Calculations on a neutral Ta-on-Ti antisite in TiTaSi4 (F222) (36-atom cell, from the pure elements) with GGA-PBE yield a formation enthalpy of 0.5 eV.